Computed values

Q: What does PET-MAD-S 1.6+D3(BJ) (machine-learned potential) give for Te2As2Se (R-3m, no. 166)?
A: The lowest zone-center optical phonon frequency (negative if imaginary) is 36.24 cm^-1.

Q: What does HSE06+D3(BJ) give for C17H10FN3O2 (P-1, no. 2) (at a pressure of 1.5 GPa)?
A: The lowest zone-center optical phonon frequency (negative if imaginary) is 37.30 cm^-1.

Q: What does rVV10 give for C22H15F2O6P (P1)?
A: The lowest zone-center optical phonon frequency (negative if imaginary) is 22.39 cm^-1.

Q: What does MACE-MPA-0 (machine-learned potential) give for Mn5PtCo6 (Cmmm)?
A: The lowest zone-center optical phonon frequency (negative if imaginary) is 74.27 cm^-1.

Q: What does PET-OMat-S (machine-learned potential) give for TaIr2Al5 (I4/mmm, no. 139)?
A: The lowest zone-center optical phonon frequency (negative if imaginary) is 91.42 cm^-1.

Task: estimate the PET-OMat-S (machine-learned potential) result for Nb6V (C2/m, no. 12).
Answer: lowest zone-center optical phonon frequency (negative if imaginary) 86.63 cm^-1

Task: estimate the MACE-MPA-0 (machine-learned potential) result for BeLi2SiTe4 (I-42m, no. 121).
Answer: lowest zone-center optical phonon frequency (negative if imaginary) 63.97 cm^-1

Q: What does EAM (force field) give for Co3Ni4Pt (P2/m, no. 10)?
A: The lowest zone-center optical phonon frequency (negative if imaginary) is 104.2 cm^-1.

Q: What does SevenNet-l3i5+D3(BJ) (machine-learned potential) give for C4Cl3CoO4Ge (R3) (at 1 GPa)?
A: The lowest zone-center optical phonon frequency (negative if imaginary) is 54.30 cm^-1.

Q: What does PBEsol give for a sheet of Ge2SeTe (+1.5% biaxial strain in its plane)?
A: The lowest zone-center optical phonon frequency (negative if imaginary) is 60.84 cm^-1.

Q: What does MACE-MPA-0 (machine-learned potential) give for SrZn5P4 (P-3m1, no. 164)?
A: The lowest zone-center optical phonon frequency (negative if imaginary) is -77.21 cm^-1.

Q: What does PET-MAD-S 1.6 (machine-learned potential) give for AgAuZnSiTe4 (I-4, no. 82)?
A: The lowest zone-center optical phonon frequency (negative if imaginary) is 26.62 cm^-1.